Computed values

[ωB97M-V//r2SCAN+rVV10] SiMe3Cl adsorbed on bare zinc-blende ZnS(110), molecular adsorption, coverage 0.82 nm⁻² (remark: the same calculation in r2SCAN+rVV10 missed its lab check): adsorption energy, defined as E(adsorbate/surface) − E(surface) − E(free adsorbate) = -0.75 eV